Simulation summary

When Li2MgGa (space group #216) is calculated with DFT (r2SCAN), the ratio of the second-greatest to the greatest of the three principal plasma energies is 1. When dithallium tritelluride (space group #15) (gap: own, wavelength: 589, thickness: 500) is calculated with r2SCAN+rVV10 with independent particles and r2SCAN+rVV10's gap, where absorption reaches 1 per μm (remark: by direct transitions alone, 0.22 eV above the indirect gap), the photon energy at which absorption reaches 1 per μm is 0.92 eV.